DFT results

compound  symmetry  theory  remark  energy of mixing from HfTiO4 and ZrTiO4 in the I-4m2 structure [meV/atom]
Ti₂ZrHfO₈  C222, no. 21  PBE  doubtful: the cell and its end members may not have kept one structure  0.726